Simulation summary

r2SCAN+rVV10//rev-vdW-DF2 gives the surface reaction CH₂C(C)CH* → CH₂CC* + CH* on θ-phase CuAl₂(101) (Al/Cu termination) (remark: not checked against measurements) a reaction energy with each species adsorbed separately of 0.73 eV.